Simulation summary

BaPbZr2O6 in P4/mmm (-1% biaxial strain in the (001) plane) was studied in PET-OMAD-S (machine-learned potential), where its energy relative to the unstrained cell equals 3.219 meV/atom and its mean in-plane stress, positive in tension equals -3.661 GPa.
Within PET-MAD-S 1.6 (machine-learned potential), tetragonal CsAgO in I4/mmm (+2% equibiaxial strain in (001)) is found to have an energy relative to the unstrained cell of 2.917 meV/atom and a mean in-plane stress, positive in tension of 0.819 GPa.
WMo3Se4Te4 in Pm (+2.25% biaxial strain in the (001) plane) was studied in rev-vdW-DF2 (remark: doubtful), where its energy relative to the unstrained cell equals 12.03 meV/atom.
Within PET-OMAD-S (machine-learned potential), zinc blende AlN (-0.8% equibiaxial strain in (110)) is found to have an energy relative to the unstrained cell of 1.864 meV/atom and a mean in-plane stress, positive in tension of -3.518 GPa.